* SnY3N (Pm-3m): r2SCAN meta-GGA yttrium electric field gradient (V_zz) -17.2 ×10²¹ V/m², EFG asymmetry parameter η at the Y site 0.00, tin electric field gradient (V_zz) 0.00 ×10²¹ V/m², nitrogen electric field gradient (V_zz) 0.00 ×10²¹ V/m²
* NH4BH4 (Pma2): r2SCAN+rVV10 nitrogen electric field gradient (V_zz) -0.197 ×10²¹ V/m², EFG asymmetry parameter η at the N site 0.94, magnitude of the N quadrupole coupling constant 0.097 MHz, highest N NQR frequency 0.096 MHz, boron electric field gradient (V_zz) 0.112 ×10²¹ V/m², EFG asymmetry parameter η at the B site 0.95
* Ni2CaGeN (Cmcm): r2SCAN meta-GGA calcium electric field gradient (V_zz) 3.02 ×10²¹ V/m², EFG asymmetry parameter η at the Ca site 0.42, magnitude of the Ca quadrupole coupling constant 2.98 MHz, highest Ca NQR frequency 0.628 MHz, nickel electric field gradient (V_zz) 2.13 ×10²¹ V/m², EFG asymmetry parameter η at the Ni site 0.61
* MgCoSn2V3(PO4)6 (P1): r2SCAN+U magnesium electric field gradient (V_zz) 2.25 ×10²¹ V/m², EFG asymmetry parameter η at the Mg site 0.76, magnitude of the Mg quadrupole coupling constant 10.8 MHz, highest Mg NQR frequency 2.98 MHz, cobalt electric field gradient (V_zz) 8.06 ×10²¹ V/m², EFG asymmetry parameter η at the Co site 0.71
* Co7Hf2 (Fmmm): r2SCAN meta-GGA hafnium electric field gradient (V_zz) 9.61 ×10²¹ V/m², EFG asymmetry parameter η at the Hf site 0.50, magnitude of the Hf quadrupole coupling constant 783 MHz, highest Hf NQR frequency 163 MHz
* MgYbGe (Pnma): r2SCAN meta-GGA magnesium electric field gradient (V_zz) 0.53 ×10²¹ V/m², EFG asymmetry parameter η at the Mg site 0.45, magnitude of the Mg quadrupole coupling constant 2.53 MHz, highest Mg NQR frequency 0.733 MHz, germanium electric field gradient (V_zz) 6.51 ×10²¹ V/m², EFG asymmetry parameter η at the Ge site 0.17
* La6CrGe2Se14 (P1): r2SCAN+rVV10 chromium electric field gradient (V_zz) -5.55 ×10²¹ V/m², EFG asymmetry parameter η at the Cr site 0.08, magnitude of the Cr quadrupole coupling constant 20.1 MHz, highest Cr NQR frequency 10.1 MHz
* Sn2Al3CoZr3 (P-62m): r2SCAN meta-GGA tin electric field gradient (V_zz) -7.73 ×10²¹ V/m², EFG asymmetry parameter η at the Sn site 0.00
* CsTbHgSe3 (Cmcm): r2SCAN+rVV10 cesium electric field gradient (V_zz) 5.54 ×10²¹ V/m², EFG asymmetry parameter η at the Cs site 0.02, magnitude of the Cs quadrupole coupling constant 0.459 MHz, highest Cs NQR frequency 0.098 MHz
* ZrCs2P2 (Ibam): r2SCAN+rVV10 cesium electric field gradient (V_zz) -6.26 ×10²¹ V/m², EFG asymmetry parameter η at the Cs site 0.78, magnitude of the Cs quadrupole coupling constant 0.519 MHz, highest Cs NQR frequency 0.104 MHz, zirconium electric field gradient (V_zz) -11.8 ×10²¹ V/m², EFG asymmetry parameter η at the Zr site 0.08
* PdFeYSi2 (I-4m2): r2SCAN meta-GGA yttrium electric field gradient (V_zz) -2.68 ×10²¹ V/m², EFG asymmetry parameter η at the Y site 0.01, iron electric field gradient (V_zz) 2.32 ×10²¹ V/m², EFG asymmetry parameter η at the Fe site 0.48, palladium electric field gradient (V_zz) 2.71 ×10²¹ V/m², EFG asymmetry parameter η at the Pd site 0.00
* ZrLa2CaO6 (R-3): r2SCAN meta-GGA calcium electric field gradient (V_zz) 3.11 ×10²¹ V/m², EFG asymmetry parameter η at the Ca site 0.00, magnitude of the Ca quadrupole coupling constant 3.07 MHz, highest Ca NQR frequency 0.658 MHz, lanthanum electric field gradient (V_zz) 21.9 ×10²¹ V/m², EFG asymmetry parameter η at the La site 0.00